Simulation summary

| formula | symmetry | functional | states at the Fermi level [per eV per atom] |
|---|---|---|---|
| tetragonal intermetallic Sc4IrBi2 | No. 140 | r2SCAN | 0.33 |
| tetragonal intermetallic RuPd2In3 | No. 123 | r2SCAN | 0.34 |